crystal; case; method; remark; result
SiIN(CH3)2 adsorbed on Si-terminated C49-TiSi2(021) (axes a < c < b); -; rev-vdW-DF2; -; "closest N(ads)–Si(surf) contact 2.00 angstrom; shortest Si(adsorbate)–Si(surface) bond length 2.37 angstrom; closest Si(ads)–Ti(surf) contact 2.52 angstrom; maximum C-N bond length within the adsorbate 1.49 angstrom; length of the N–Si bond in the adsorbed state 1.89 angstrom; length of the Si–I bond in the adsorbed state 2.51 angstrom"
Ta(NMe2)5 adsorbed on bare Si(100), with buckled dimers (p(2×2)); coverage 0.85 per nm², intact; r2SCAN+rVV10; "partly dissociated, with a bond stretched by over 18%; at best metastable, as a reacted form is lower in r2SCAN+rVV10"; "shortest bond length between an N atom of the adsorbate and an Si atom of the surface 1.90 angstrom; largest Ta-N bond length change upon adsorption 0.442 angstrom; largest C-N bond length change upon adsorption 0.042 angstrom; largest C-H bond length change upon adsorption -0.013 angstrom"
HMe-amd adsorbed on Ni/Si-terminated NiSi(111); HMe-amd: N,N'-dimethylacetamidine; rev-vdW-DF2; -; "closest N(ads)–Si(surf) contact 1.76 angstrom; closest C(ads)–Si(surf) contact 2.02 angstrom; maximum C-N bond length within the adsorbate 1.57 angstrom; C-C bond length of the adsorbed species 1.52 angstrom"
CH3NH(ads) on TaSi2(10-12) with Si termination; -; rev-vdW-DF2; -; "closest N(ads)–Si(surf) contact 1.82 angstrom; closest N(ads)–Ta(surf) contact 2.30 angstrom; length of the C–H bond in the adsorbed state 1.10 angstrom; length of the C–N bond in the adsorbed state 1.48 angstrom; length of the N–H bond in the adsorbed state 1.03 angstrom"
NO on (010)-oriented ScSi with a mixed Sc/Si terminating layer (crystal axes chosen so that c < a < b); -; rev-vdW-DF2; -; "closest N(ads)–Si(surf) contact 1.78 angstrom; closest N(ads)–Sc(surf) contact 2.38 angstrom; closest O(ads)–Sc(surf) contact 2.15 angstrom; length of the N–O bond in the adsorbed state 1.58 angstrom"
atomic N adsorbed on bare CoSi2(111), ending in a Si-Co-Si trilayer; surface coverage 0.91 /nm²; r2SCAN+rVV10; a bond of the surface opens; shortest bond length between an N atom of the adsorbate and an Si atom of the surface 1.79 angstrom
aniline adsorbed on Si0.5Ge0.5(100)-(2×1), with one Cl on each dimer atom; coverage 0.82 per nm², intact; r2SCAN+rVV10; one random arrangement of the alloy; "shortest bond length between an N atom of the adsorbate and an Si atom of the surface 1.99 angstrom; minimum H-bond length, adsorbate N-H···Cl (H···acceptor distance) 2.27 angstrom; largest C-N bond length change upon adsorption 0.069 angstrom; largest N-H bond length change upon adsorption 0.023 angstrom; largest C-C bond length change, adsorbed minus free molecule -0.013 angstrom"
SiF2N(CH3)2 adsorbed on Si-terminated tetragonal MoSi2(112); -; rev-vdW-DF2; -; "closest N(ads)–Si(surf) contact 1.93 angstrom; closest Si(ads)–Mo(surf) contact 2.48 angstrom; shortest Si(adsorbate)–Si(surface) bond length 2.62 angstrom; length of the C–N bond in the adsorbed state 1.49 angstrom; length of the N–Si bond in the adsorbed state 1.90 angstrom; maximum Si-F bond length within the adsorbate 1.63 angstrom"
pyridine adsorbed on amorphous SiO2 with 4.1 F per nm²; associative (non-dissociative) adsorption at 0.69 nm⁻²; r2SCAN+rVV10; "one small patch, and a learned potential made the glass; the surface is metastable, as it has a lower form"; shortest bond length between an N atom of the adsorbate and an Si atom of the surface 2.09 angstrom
N(CH3)2 adsorbate on the Si termination of TiSi(210) (axis convention b < c < a); -; rev-vdW-DF2; -; "closest N(ads)–Si(surf) contact 1.90 angstrom; closest N(ads)–Ti(surf) contact 2.20 angstrom; maximum C-H bond length within the adsorbate 1.11 angstrom; length of the C–N bond in the adsorbed state 1.48 angstrom"
atomic N adsorbed on 4H-SiC(0001), with one H on each top Si atom; surface coverage 1.02 /nm²; r2SCAN+rVV10; "at best metastable, as a reacted form is lower in r2SCAN+rVV10; a bond of the surface opens"; "shortest bond length between an N atom of the adsorbate and an Si atom of the surface 1.75 angstrom; shortest bond length between an N atom of the adsorbate and an C atom of the surface 1.44 angstrom"
SiH3N(CH3)2/CoSi(100) with mixed Co/Si termination; -; rev-vdW-DF2; some starts fell apart, so it may be short-lived; "closest N(ads)–Si(surf) contact 1.98 angstrom; closest Si(ads)–Co(surf) contact 2.22 angstrom; shortest Si(adsorbate)–Si(surface) bond length 2.74 angstrom; closest H(ads)–Co(surf) contact 1.52 angstrom; length of the C–N bond in the adsorbed state 1.48 angstrom; length of the N–Si bond in the adsorbed state 1.89 angstrom"